ωB97X-D3(BJ) run on product complex of the vapor-phase ligand redistribution Hf(CH3)I3 + Al(CH3)3 → Hf(CH3)2I2 + Al(CH3)2I, singlet finished: aluminum–iodine distance for the bond that the reaction forms = 2.61 Å, Mayer bond order of the Al–I bond formed in the reaction = 0.64